| Formula | System | Theory | Remark | Threshold recoil energy [eV] | Ratio of the threshold recoil energy to the frozen-atom removal energy |
|---|---|---|---|---|---|
| (100) face of silicon, 2×1 reconstructed and covered with one hydrogen per dimer atom, after 0.8 hydrogen atoms per square nanometer are swapped for chlorine | recoil ejection of Cl from the surface, PKA: outermost Cl with 1 Cl–Si bond to the surface, direction: outward normal, cell: 1.18 nm², temperature: 0 K | r2SCAN molecular dynamics | this method missed its lab check on differences between elements' cohesive energies | 4.93 | 1.19 |